First-principles data

According to harmonic transition-state theory on RPBE//rev-vdW-DF2, the loss of one H atom from adsorbed CH₃CH₂I to the Mo(110) surface, leaving CH₂CH₂I* and H*, at a bromine precoverage of 5.3 atoms per nm² (A = 1.12 nm²) (remark: the layer rearranges into a higher form than its reference, and a lower one may exist; the saddle is mainly another motion than the bond's breaking; further bonds break past the saddle; the reactant is unbound in this method, so this means little) has a log10 of the forward rate constant in s⁻¹ (200 °C) of 6.8, a log10 of the forward rate constant in s⁻¹ (300 °C) of 7.7 and a log10 of the forward rate constant in s⁻¹ (400 °C) of 8.4.
According to harmonic transition-state theory on RPBE//rev-vdW-DF2, the bond scission of adsorbed CH₃CHC that gives CH₂CHC* and H* on rhodium (100) has a log10 of the forward rate constant in s⁻¹ (200 °C) of 6.2, a log10 of the forward rate constant in s⁻¹ (300 °C) of 7.3, a log10 of the forward rate constant in s⁻¹ (400 °C) of 8.1 and a log10 of the backward rate constant in s⁻¹ (300 °C, per site at unit coverages) of 7.7.
According to harmonic transition-state theory on optB88-vdW//rev-vdW-DF2, Ir(CH₂CHCH₂)₃(ads) → Ir(CH₂CHCH₂)₂(ads) + CH₂CHCH₂(ads) on O-covered Ir(111), initial O coverage 7.4 atoms nm⁻² (A = 1.61 nm²) (remark: the same calculation in rev-vdW-DF2 missed its lab check on clean surfaces' barriers; may be too fast, as any rise to the separated fragments isn't counted) has a log10 of the forward rate constant in s⁻¹ (200 °C) of 8.8, a log10 of the forward rate constant in s⁻¹ (300 °C) of 9.4 and a log10 of the forward rate constant in s⁻¹ (400 °C) of 9.8.
At the harmonic transition-state theory on RPBE//rev-vdW-DF2 level, the decomposition of N₂O* to NO* + N* over Ru(0001) in the presence of coadsorbed cyclopentadienyl (Cp) at 1.9 nm⁻² (A = 1.59 nm²) shows a log10 of the forward rate constant in s⁻¹ (200 °C) of 11.8, a log10 of the forward rate constant in s⁻¹ (300 °C) of 12.0, a log10 of the forward rate constant in s⁻¹ (400 °C) of 12.1, a log10 of the backward rate constant in s⁻¹ (300 °C, per site at unit coverages) of -5.9 and a log10 of the reaction probability per collision from the gas (300 °C, if the layer doesn't block it) of -1.9.